According to r²SCAN on HSE06 geometries, the As_{Si}-N_{O} complex in alpha-quartz SiO2 (charge +1, spin 1/2, about C1 symmetry, nucleus: N with 1 As at 1.76 Å and 1 Si at 1.76 Å, part of the defect and with the most spin) has a ¹⁴N NQCC of -5.19 MHz and a spin density integrated over the atom's Voronoi cell of 0.860 electrons.
According to r²SCAN, an In atom (bonded to 5 O and 1 H; to 6 O without the defect; 1.97 Å from the defect) at an O vacancy holding one H (charge +1; as H on metal; the missing O was bonded to 1 In and 2 Ga; nearest metals Ga at 1.9 Å, Ga at 2.1 Å, In at 2.3 Å, Zn at 2.8 Å and Zn at 3.1 Å) in amorphous InGaZnO4 (a-InGaZnO4) (remark: such values missed their lab check, which had only other elements; a learned potential made the glass; includes a lasting rearrangement of the glass) has an indium-115 quadrupolar coupling C_Q of -87 MHz and a quadrupole asymmetry parameter η of 0.75.